Pd_Ti in beta-aluminium titanate (substituted fraction x = 1/6) was studied in hybrid DFT (HSE06), where its substitution energy E_sub equals 9.85 eV.

Ti substituting for Nb in LiNbO2 (space group R3m) (1 in 13) was studied in SOGGA (remark: doubtful: it includes the strain energy of another functional's geometry), where its substitution energy E_sub equals -0.58 eV.